V6Mo5Al (Immm)
functional: r2SCAN meta-GGA
net spin moment: 0.0 μ_B/atom

Co2Al(103) slab (P4/mmm)
functional: r2SCAN meta-GGA
E_vac − EF: 4.8 eV

Sc4CoNi2 (R-3m)
functional: r2SCAN meta-GGA
E_form: -0.3 eV atom⁻¹

C2H7B7P2ICl (P2_1/c)
functional: r2SCAN meta-GGA
theoretical density: 1.91 g/cm3
E_compound − E_competing phases: 198 meV atom⁻¹
atomization energy per atom: 4.37 eV atom⁻¹

SiP (P6_3/mmc)
functional: r2SCAN meta-GGA
theoretical density: 2.28 g/cm3
E_compound − E_competing phases: 5 meV atom⁻¹
atomization energy per atom: 4.20 eV atom⁻¹
lab value: SiP (Cmc21): density = 2.4 g/cm³ (powder)

Fe6AlGe (P4/mmm)
functional: r²SCAN with spin-orbit coupling, self-consistent
MCA constant K from self-consistent r2SCAN calculations: 2.139 MJ/m³
MAE per magnetic atom (r2SCAN, self-consistent): 0.216 meV

Ca2PtSi2 (Immm)
functional: r2SCAN meta-GGA
theoretical band-gap energy: 0.0 eV

Ba2ZnAs2 (Ibam)
functional: r2SCAN meta-GGA
theoretical band-gap energy: 0.9 eV

zinc-blende MgS
functional: r2SCAN meta-GGA
theoretical density: 2.06 g/cm3
E_compound − E_competing phases: 33 meV atom⁻¹
lab value: MgS (cubic, Fm-3m): density = 2.68 g/cm³ (298 K)

ScNi4Au(111) slab (F-43m)
functional: r2SCAN meta-GGA
surface energy σ: 2.0 J/m²

SrAlH5(010) slab (Pbcm)
functional: r2SCAN meta-GGA
surface energy σ: 0.4 J/m²

Ba2Nb2TeO10 (Pbca)
functional: r2SCAN meta-GGA
theoretical density: 5.49 g/cm3
E_compound − E_competing phases: -34 meV atom⁻¹
atomization energy per atom: 5.86 eV atom⁻¹

Mg2MnF6 (P-31m)
functional: the RPA on the spins' coupling (on r²SCAN+U's orbitals)
remark: too small to rank the orders
E_AFM − EFM (RPA): 0.0 meV per magnetic atom

ScP3O9 (Cc)
functional: HSE06 hybrid DFT
theoretical Eg^dir: 7.51 eV

Sc2Se2S (Fddd)
functional: r²SCAN+rVV10
E_form: -2.1 eV atom⁻¹

ZrMn6Si6 (P6/mmm)
functional: r2SCAN meta-GGA
volume: 13 Å^3/atom